Calculated properties

| Formula | Symmetry | System | Functional | Remark | Result |
|---|---|---|---|---|---|
| MgPt$_4$Ni$_2$Pd$_2$ | Imm2, no. 44 | - | vdW-DF2 | - | density of states within about 0.4 eV of the Fermi level 1.288 states/eV per atom; spin polarisation near the Fermi level -25.55 %; largest spin moment on one atom 0.658 μB |
| CuInSn$_2$ (110) surface | P4/mmm, no. 123 | 4.5 Å thick layer | HSE06 | - | work function 4.5 eV |
| CsLi$_2$BiBr$_6$ | R$\bar{3}$, no. 148 | - | r2SCAN | - | mean electron effective mass 0.87 electron masses |
| Ag$_5$Se | P$\bar{6}$2m, no. 189 | - | HSE06 | - | density of states within about 0.4 eV of the Fermi level 0.174 states/eV per atom |
| SnSi$_4$ | Cm, no. 8 | $\mathrm{B_{Si}}$ center (site 2 of 5), substituted fraction x = 1/24 | PBEsol | doubtful | substitution energy 0.6 eV |
| LaPdGe$_2$Si (100) surface | I4mm, no. 107 | 8.9 Å thick layer | HSE06 | - | density of states within about 0.2 eV of the Fermi level 0.253 states/eV per atom |
| ScAuAg | - | (110) film, about 7 Å thick, with Cu for the outermost Ag | optB88-vdW | - | work function 4.2 eV |
| MnCoO$_4$ | C2/m, no. 12 | two-dimensional structure, number of layers: 3 | HISS | - | net magnetic moment 0.7 μB per atom |
| Sc$_3$SiS$_2$ | Immm, no. 71 | - | HSE06 | - | density of states within about 0.4 eV of the Fermi level 0.252 states/eV per atom |
| dimagnesium carbide (Mg$_2$C) | Fm$\bar{3}$m, no. 225 | (111) surface plane, 18.8 Å thick layer | LDA | - | ionization potential 2.8 eV |
| Ba$_3$Ir$_4$In$_4$ | I$\bar{4}$2m, no. 121 | $\mathrm{Vac_{Ir}}^{×}$ center, 33-atom cell, μ$_i$ = μ$_i$(pure element) | PBEsol | - | formation energy 0.9 eV |
| Ta$_2$NbSbO$_{10}$ | Cm, no. 8 | $\mathrm{N_{O}}$ center (site 2 of 8), 5% N substitution | r2SCAN | - | net spin moment of the cell 0.999 μB; largest spin moment on one atom 0.573 μB |
| SrPdTe | P$\bar{6}$m2, no. 187 | - | PET-MAD-S 1.6 (machine-learned potential) | - | lowest optical phonon at the zone centre (negative if imaginary) 44.60 cm⁻¹ |
| molybdenum mononitride (MoN) | P6$_3$/mmc, no. 194 | $\mathrm{Na_{Mo}}$ center (site 1 of 2), 6.25% Na substitution | HSE06 | - | density of states within about 0.4 eV of the Fermi level 0.276 states/eV per atom |
| α-magnesium silver antimonide | - | $\mathrm{Bi_{Sb}}$ center, substituted fraction x = 1/8 | HISS | - | density of states within about 0.4 eV of the Fermi level 0.035 states/eV per atom |
| AgZnInSe$_3$ (010) surface | Cm, no. 8 | 8.3 Å thick layer | HSE06 | - | calculated band gap 2.1 eV |
| TiSTe | R$\bar{3}$m, no. 166 | two-dimensional structure, layer number N = 1 | rVV10 | doubtful | work function 4.8 eV |
| MgYNiCu (110) surface | F$\bar{4}$3m, no. 216 | 11.4 Å thick layer | r2SCAN+rVV10 | - | density of states within about 0.2 eV of the Fermi level 0.701 states/eV per atom |
| TaWMo$_2$ (010) surface | Imm2, no. 44 | 6.7 Å thick layer | HISS | - | calculated band gap 0.0 eV |
| MnFe2Pt | I4/mmm | (100) surface, 7.2 Å film | PBEsol+DMFT | not the ground state | largest lasting moment of a d shell in the paramagnet 3.974 μB; largest instantaneous moment of a d shell 4.051 μB |
| Pt2Ge | I4/mmm | neutral O interstitial, 24-atom cell | r2SCAN | - | density of states within about 0.4 eV of the Fermi level 0.265 states/eV per atom |
| KBPO$_4$F | Cc, no. 9 | $\mathrm{Al_{B}}$ center, substituted fraction x = 1/6 | HSE06 | - | calculated widest gap near the Fermi level 7.694 eV; calculated gap between filled and empty levels 7.694 eV |
| Rh4Pt | I4/m | - | r2SCAN | - | lattice constant a 6.053 Å; lattice constant c 3.828 Å |
| Ga$_8$P$_7$As | Fmm2, no. 42 | $\mathrm{As_{Ga}}^{×}$ center (site 4 of 4), 32-site supercell | r2SCAN | - | calculated widest gap near the Fermi level 0.409 eV; calculated gap between filled and empty levels 0.409 eV |
| MnBi$_2$S$_4$ | C2/m, no. 12 | $\mathrm{Vac_{Bi}}^{×}$ center (7-fold site), 28-site supercell | r2SCAN+rVV10 | not the ground state | net spin moment of the cell 17 μB; largest spin moment on one atom 4.424 μB |
| cesium hexachloroselenate (Cs$_2$SeCl$_6$) | Fm$\bar{3}$m, no. 225 | (110) surface plane, 7.3 Å thick layer | r2SCAN | - | surface energy 0.1 J/m² |
| Ba2Mg4In3Ga | C222 | Ag substituting for In (5-fold site), 1 in 9 | HSE06 | - | substitution energy 0.4 eV |
| InGa$_3$N$_3$As (010) surface | Cm, no. 8 | 5.2 Å thick layer | HSE06 | - | calculated smallest direct gap 1.344 eV |
| RbInPo | P21/m | - | BEEF-vdW | - | density of states within about 0.4 eV of the Fermi level 0.101 states/eV per atom |
| Cd$_2$HgZn$_2$S$_5$ | Cm, no. 8 | - | SevenNet-0 (machine-learned potential) | without LO-TO splitting | highest zone-center phonon frequency 284 cm⁻¹ |
| CaYPt$_2$ | P4/mmm, no. 123 | $\mathrm{Vac_{Ca}}^{×}$ center, 32-site supercell | r2SCAN | - | mean outward shift of the defect site's first shell of neighbours -0.020 Å; largest shift of a host atom 0.197 Å |
| Au$_2$CuZn$_4$ (0001) surface | R$\bar{3}$m, no. 166 | 13.6 Å thick layer | WC | - | density of states within about 0.2 eV of the Fermi level 0.273 states/eV per atom |